First-principles data

Q: What does HISS give for a neutral H interstitial in Na2TiGeO5 (space group P4/nmm) (36-atom cell)?
A: The computed largest energy gap near the Fermi level is 3.197 eV, the computed energy gap between occupied and unoccupied states is 3.076 eV, the net spin magnetic moment per cell is 1 μ_B and the maximum local spin moment is 0.697 μ_B.

Task: estimate the HSE12s result for anticotunnite Li₂O(001) (14.6 Å thick).
Answer: computed lowest direct bandgap 4.060 eV

Task: estimate the r2SCAN result for a tungsten substitutional on indium in zinc blende InAs (space group F4̄3m) (1 in every 16 substituted) (remark: doubtful).
Answer: net spin magnetic moment per cell 1.074 μ_B and maximum local spin moment 0.680 μ_B

Task: estimate the r2SCAN result for Hf4ZrC2N3 (space group C2/m).
Answer: DOS within ~0.2 eV of EF 0.224 states/eV per atom

Task: estimate the PBEsol result for TlO3Br (space group R3m).
Answer: hole eff. mass (directional harmonic avg.) 1.343 m₀

Q: What does HSE06 give for Li substituting for Ag (next to 8 Ag and 4 Zn) in Ag4Zn (space group C2/m) (1 in 28)?
A: The DOS within ~0.4 eV of EF is 0.236 states/eV per atom.

Task: estimate the PET-MAD-S 1.6 (machine-learned potential) result for RaCaScSbO₆ (space group F4̄3m).
Answer: volume 14 Å^3/atom

Q: What does PET-OMat-S (machine-learned potential) give for ZrTi₃PdAu (space group I4/mmm) (remark: doubtful: it relaxed to a cell whose proportions differ from the given one's by over 8%)?
A: The volume is 18 Å^3/atom.

Task: estimate the v2-sregTM result for YCuAs₂ (space group C2/m).
Answer: DOS within ~0.4 eV of EF 0.202 states/eV per atom

Task: estimate the PBEsol result for Zn₆STe₅ (space group Pm).
Answer: computed largest energy gap near the Fermi level 0.766 eV and computed energy gap between occupied and unoccupied states 0.766 eV

Q: What does PBEsol give for IrCo₄(110) (space group I4/m) (7.9 Å thick)?
A: The surface energy per unit area is 3.0 J m⁻².

Task: estimate the r2SCAN result for Cs₃AgAuI (space group C2/c) (remark: doubtful).
Answer: hole eff. mass (directional harmonic avg.) 1.191 m₀

Q: What does HSE06 give for Nb₃Ir₄Zn (space group P4/mmm) (remark: doubtful: it includes the strain energy of another functional's geometry)?
A: The heat of formation is -0.6 eV per atom.

Task: estimate the HSE12 result for thortveitite-type Mn₂As₂O₇ (remark: not the ground state).
Answer: computed energy gap 3.5 eV

Task: estimate the TM result for a neutral missing cobalt atom in LiZrCoGe (space group F4̄3m) (32-atom supercell).
Answer: net spin magnetic moment per cell 1 μ_B and maximum local spin moment 0.174 μ_B

Q: What does HSE06 give for LaScFe₂O₆ (space group R3)?
A: The computed largest energy gap near the Fermi level is 2.657 eV, the computed energy gap between occupied and unoccupied states is 2.657 eV and the maximum local spin moment is 4.141 μ_B.

Q: What does r2SCAN give for RhCo₂NiAl₄ (space group R3̄m)?
A: The unit cell dimension a is 4.088 angstrom and the lattice constant c is 20.07 angstrom.

Task: estimate the r2SCAN result for CaNiCN(100) (space group P4/nmm) (10.3 Å thick).
Answer: electron work function 2.9 eV

Q: What does HSE06 give for a germanium substitutional on gallium (next to 4 Sb) in Ga₅PSb₄ (space group I4̄) (1 in every 20 substituted) (remark: doubtful: it includes the strain energy of another functional's geometry)?
A: The energy of substitution is 1.3 eV.

Task: estimate the HSE06 result for ScPdCu(100) (space group Cmcm) (8.5 Å thick).
Answer: electron work function 4.0 eV

Task: estimate the r²SCAN+rVV10 result for Ti₂CoCu(110) (space group P4mm) (8.6 Å thick) (remark: doubtful).
Answer: net magnetic moment μ 0.1 Bohr magnetons per atom

Task: estimate the rev-vdW-DF2 result for a nanosheet of FeTaTe₃ (space group P2₁/m) (2-layer slab).
Answer: electron work function 4.9 eV

Task: estimate the HSE06+D3(BJ) result for TaNi2Te3 (space group P21/m).
Answer: DOS within ~0.4 eV of EF 0.320 states/eV per atom

Task: estimate the LDA result for Cd₂Zn₄S₂TeSe₃ (space group C2).
Answer: DOS within ~0.4 eV of EF 0.054 states/eV per atom

Q: What does PET-MAD-S 1.6 (machine-learned potential) give for Ru₂CuAl₃(110) (space group P4/mmm) (8.6 Å thick)?
A: The surface energy per unit area is 2.1 J m⁻².

Q: What does PBEsol give for VFe₂Ni₃ (space group P4/mmm)?
A: The unit cell dimension a is 2.474 angstrom, the lattice constant c is 10.74 angstrom, the mass density is 8.552 g cm⁻³, the mean nearest-neighbour (NN) spacing is 2.474 angstrom and the avg. distance from Ni to its 12 NNs is 2.494 angstrom.

Task: estimate the BEEF-vdW result for a silver substitutional on cobalt in L12 TaCo₃ (1 in every 24 substituted).
Answer: DOS within ~0.4 eV of EF 1.083 states/eV per atom

Q: What does r2SCAN give for CuAgZnSiS₄ (space group Pc)?
A: The heat of formation is -0.6 eV per atom.

Task: estimate the HISS+SOC result for TaNi₂Al₃ (space group P4/mmm).
Answer: DOS within ~0.2 eV of EF 0.257 states/eV per atom

Q: What does PBEsol give for Hg₃ZnTe₄(112̄0) (space group R3m) (11.3 Å thick)?
A: The ionization energy is 4.9 eV.

Task: estimate the PBEsol result for a titanium substitutional on aluminum in WAl₁₂ (space group Im3̄) (dopant: Ti, 4.17%).
Answer: DOS within ~0.4 eV of EF 0.400 states/eV per atom

Task: estimate the HISS result for a neutral missing hydrogen atom (9-fold site) in hexagonal ErH₃ (24-atom supercell) (remark: doubtful: the result may owe much to the strain of another method's geometry).
Answer: DOS within ~0.4 eV of EF 0.034 states/eV per atom and spin polarisation near the Fermi level 69.52 %